Computed values

According to PBE+D3(BJ), a (11-20)-oriented CdHgBe2S4 surface in P3m1, no. 156 (5.6 Å film) has an ionization potential (IP) of 5.80 eV.
According to PBE+D3(BJ), a 2D form of Bi2Sb4Te9 in C2/m, no. 12 (1 layer) has an electron affinity of 4.22 eV.
According to HSE06@PBE, Bi2O2Se in I4/mmm, no. 139 has a theoretical band gap of 1.11 eV.
At the r²SCAN+rVV10 level, VTaO4 in I-4m2, no. 119 shows a total magnetic moment per atom of 0.33 μB/atom.
At the GGA-PBE level, ZrTiSi4 in F222, no. 22 shows an electronic DOS in a window of about ±0.4 eV centered on the Fermi energy of 0.341 states/eV per atom.
At the GGA-PBE level, a (11-20)-oriented IrCu surface in P-6m2, no. 187 (4.0 Å film) shows an electronic DOS in a window of about ±0.2 eV centered on the Fermi energy of 1.096 states/eV per atom.
At the rev-vdW-DF2 level, a 2D form of NbWTe4 in Cm, no. 8 (1 layer) shows a theoretical band gap of 0.00 eV.
According to PET-OMAD-S (machine-learned potential), MgZnAl8Hf2N12 in Cm has a bulk elastic modulus of 176 GPa.
At the PBE+D3(BJ) level, ScVTe10 in Amm2, no. 38 shows a lattice parameter a of 13.39 Å, a b-axis lattice constant of 3.863 Å, a c of 14.35 Å, a ρ of 6.138 g/cm^3, a mean distance to the closest neighbouring atom of 2.829 Å and an average spacing between neighboring layers of 7.174 Å.
According to r²SCAN, Ga2NAs in P3m1 has a lattice parameter a of 3.588 Å and a c of 6.006 Å.
At the PBEsol+D3 level, a neutral zinc vacancy defect (Vac(Zn)) (site 1 of 4) in MgCdZn4O6 in P3m1, no. 156 (36-atom cell) (remark: doubtful: the moment doesn't fit the electron count, so bands are partly filled on this k-mesh) shows a M_tot per cell of 1.794 μB and a max. atomic spin moment ms of 0.348 μB.
According to GGA-PBE, a (0001)-oriented delta-Pd2Al3 surface (10.4 Å film) has a mean distance to the closest neighbouring atom of 2.552 Å, a geometric slab thickness excluding atomic radii of 8.622 Å and a shortest interatomic distance d_min of 2.524 Å.
At the GGA-PBE level, a neutral In interstitial in InAl2P3 in P3m1 (24-atom cell, from the pure elements) shows an energy of formation of 4.25 eV.
According to revPBE, a fluorine atom occupying an oxygen lattice site (F(O)) (next to 1 W) in tetragonal WO3 in P4/nmm, no. 129 (under -0.8% of biaxial strain in the (001) plane, 1 in 24) (remark: doubtful: it relaxed to a cell whose proportions differ from the given one's by over 8%) has a ΔE_sub of -0.94 eV.
According to DFT-LDA, a neutral nitrogen vacancy defect (Vac(N)) (site 2 of 2) in β-Ge3N4 (28-atom cell) (remark: doubtful) has a M_tot per cell of 0.407 μB and a max. atomic spin moment ms of 0.087 μB.
According to GGA-PBEsol, a zinc atom occupying an aluminum lattice site (Zn(Al)) (site 1 of 3) in InGa2Al3N6 in P3m1, no. 156 (1 in 9) has a lattice parameter a of 3.207 Å, a c of 15.66 Å, an average distance from the dopant site to its 4 nearest neighbors of 2.043 Å and a relative change in volume per atom of 0.606 %.